First-principles data

[DFT (r2SCAN)] orthorhombic Na2NbAsO6 (No. 74): density = 4.12 g/cm3, energy above the lowest-energy combination of other phases = 124 meV atom⁻¹, cohesive energy = 4.94 eV atom⁻¹
[r2SCAN+U] rhombohedral Co3TiO6 (No. 146): calculated bandgap = 0.96 eV